DFT results

1. NiPtTe2 (space group R3m, rhombohedral): DFT-PBEsol lattice parameter a 3.892 Å, lattice parameter c 19.09 Å, ρ_calc 10.13 g/cm³, average nearest-neighbor distance ⟨d_NN⟩ 2.545 Å, min. internuclear distance 2.494 Å